Computed values

BaGa<sub>3</sub> (P6<sub>3</sub>/mmc), (10-11) facet, 3.6 Å film by DFT-r2SCAN => valence band maximum below the vacuum level 3.89 eV
ZrWCoSi<sub>2</sub> (I-4m2) by HSEsol => density of electronic states g(E) within roughly 0.4 eV on either side of the Fermi level 0.366 states/eV per atom, spin polarisation of the electronic states near the Fermi level 0.11 %, largest local magnetic moment (spin contribution) 1.937 μ_B
HgZn3Se4 (Pmn21), Bi substituting for Hg, 1 in 4 by DFT-r2SCAN => unit-cell parameter a 8.235 Å, b lattice parameter 7.140 Å, c-axis lattice parameter 6.740 Å, average distance from the dopant site to its 4 nearest neighbors 2.898 Å, relative change in volume per atom 2.127 %
GaAl<sub>3</sub>BAs<sub>5</sub> (Imm2), (100) facet, 7.7 Å film by DFT-PBEsol => ⟨d<sub>NN</sub>⟩ 2.332 Å, slab thickness d between the centres of the outermost atoms 6.931 Å, shortest nearest-neighbor distance 2.038 Å
Ba<sub>3</sub>Mg<sub>4</sub>Zn<sub>4</sub> (I-42m) by r²SCAN+SOC => density of electronic states g(E) within roughly 0.4 eV on either side of the Fermi level 0.785 states/eV per atom
Sn<sub>3</sub>Si<sub>13</sub> (Cm), neutral silicon vacancy defect (site 5 of 13), 32-atom cell, Si-rich by DFT-PBEsol (remark: doubtful: it relaxed to a cell whose proportions differ from the given one's by over 8%) => energy of formation 1.49 eV
Sc2PdAg (P4/mmm), (110) surface, 14.1 Å film by DFT (LDA) => WF 3.77 eV
Ba2RuAlO6 (Fm-3m) by DFT-r2SCAN (remark: not the ground state) => magnetic moment per atom 0.30 Bohr magnetons per atom